DFT results

With DFT (r2SCAN), we obtain for alpha-Sr2V2O7 (P-1) (remark: without LO-TO splitting) a top optical phonon of 948 cm⁻¹.

With DFT (r2SCAN), we obtain for Ti2Al7C (R-3m, rhombohedral) a volume of 15.4 Å³ per atom.

With vdW-DF-cx, we obtain for TmOBr (R-3m) an energy of formation of -3.06 eV per atom.

Calculations on Li2ZnS2 (P-4m2, tetragonal) with hybrid DFT (HSE06) yield a calculated least direct gap of 3.86 eV.

With DFT (r2SCAN), we obtain for sillenite Bi12TiO20 a calculated least direct gap of 3.26 eV.

Calculations on LiScO2 (I41/amd, tetragonal) (ion: Li, by: vacancy, directions: 1) with a learned potential (on structures that it relaxed and DFT didn't) yield a migration barrier for Li by vacancies along the easiest path, by a learned potential of 0.82 eV.

With DFT (r2SCAN), we obtain for Sr3Si2N2 (P21/m, monoclinic) a density of 3.77 g/cm³, an energy above competing phases of 97 meV/atom, a cohesive energy of 4.37 eV/atom and a states at Fermi level of 0.16 per eV per atom.

With r²SCAN+rVV10, we obtain for SiAsH (Cmc21, orthorhombic) an energy of formation of -0.07 eV per atom.

Calculations on LiAgSe (P4/nmm) with DFT (r2SCAN) yield a density of 5.47 g/cm³, an energy above competing phases of 18 meV/atom and a cohesive energy of 3.09 eV/atom.

Calculations on ScReB4 (Cmmm, orthorhombic) with DFT (r2SCAN) yield a net moment of 0.00 μB per atom.

With DFT (r2SCAN), we obtain for Li2Se2O5 (C2, monoclinic) a volume of 15.0 Å³ per atom.

Calculations on SbSeCl (P21/m, monoclinic) with r²SCAN+D4 yield an energy of formation of -0.58 eV per atom.